We ran PBEsol on IrNi7 (Fm-3m) (+3% uniaxial strain along [001], other dimensions held) and found that its average nearest-neighbor distance ⟨d_NN⟩ is 2.491 Å, its shortest Ir–neighbor distance in the first coordination shell is 2.491 Å and its longest Ir bond length in the first coordination shell is 2.529 Å.

When a two-dimensional crystal of ScSbSeTe2 is calculated with PBEsol, the average nearest-neighbor distance ⟨d_NN⟩ is 2.833 Å, the thickness excluding van der Waals radii is 6.854 Å, the unit-cell parameter a is 4.097 Å and the mean distance d_avg of the 6 nearest atoms from the Sc site is 2.833 Å.

When Al5Ni3Pt2 (#12) (under biaxial strain of +3% in the (001) plane, other dimensions fixed) is calculated with r2SCAN, the average nearest-neighbor distance ⟨d_NN⟩ is 2.521 Å, the shortest Ni–neighbor distance in the first coordination shell is 2.479 Å and the longest Ni bond length in the first coordination shell is 3.069 Å.

We ran r2SCAN on WAs (#109) (lattice parameters set to TaAs values) and found that its average nearest-neighbor distance ⟨d_NN⟩ is 2.616 Å and its mean distance d_avg of the 6 nearest atoms from the W site is 2.618 Å.

When Ta4AlW5 (P4/mmm) (+2.4% biaxial strain in the (100) plane, other dimensions held) is calculated with r2SCAN, the average nearest-neighbor distance ⟨d_NN⟩ is 2.811 Å, the shortest Al–neighbor distance in the first coordination shell is 2.727 Å and the longest Al bond length in the first coordination shell is 3.356 Å.

When CuBa2P2 (#36) ([100], [001] shear strain component = +3%) is calculated with r2SCAN, the average nearest-neighbor distance ⟨d_NN⟩ is 2.664 Å, the shortest P–neighbor distance in the first coordination shell is 2.282 Å and the longest P bond length in the first coordination shell is 2.321 Å.

We ran HSE06+D3 on CH6BF4N3 (#160) (pressurized to 3 GPa) and found that its average nearest-neighbor distance ⟨d_NN⟩ is 1.157 Å, its shortest B–neighbor distance in the first coordination shell is 1.382 Å and its longest B bond length in the first coordination shell is 1.404 Å.

When Cd5Ru6P (#71) (lattice parameters set to Ru6In5P values) is calculated with r2SCAN, the average nearest-neighbor distance ⟨d_NN⟩ is 2.516 Å and the mean distance d_avg of the 14 nearest atoms from the Cd site is 2.970 Å.

We ran r2SCAN on Cu3Ni2Ru (#6) (under biaxial strain of +2% in the (010) plane, other dimensions fixed) and found that its average nearest-neighbor distance ⟨d_NN⟩ is 2.516 Å, its shortest Ni–neighbor distance in the first coordination shell is 2.497 Å and its longest Ni bond length in the first coordination shell is 2.626 Å.

When Rb2KCs3Se6 (#44) (lattice parameters set to Cs3KRb2S6 values) is calculated with PBEsol, the average nearest-neighbor distance ⟨d_NN⟩ is 2.850 Å and the mean distance between the Se site and its first-shell neighbors is 2.374 Å.

We ran r2SCAN on Cu2GeS3 (#44) (under biaxial strain of +1.5% in the (001) plane, other dimensions fixed) and found that its average nearest-neighbor distance ⟨d_NN⟩ is 2.267 Å, its shortest Cu–neighbor distance in the first coordination shell is 2.293 Å and its longest Cu bond length in the first coordination shell is 2.335 Å.

We ran r2SCAN on Al2MoTi3 (#65) (under biaxial strain of +3% in the (100) plane, other dimensions fixed) and found that its average nearest-neighbor distance ⟨d_NN⟩ is 2.754 Å, its shortest Mo–neighbor distance in the first coordination shell is 2.724 Å and its longest Mo bond length in the first coordination shell is 2.782 Å.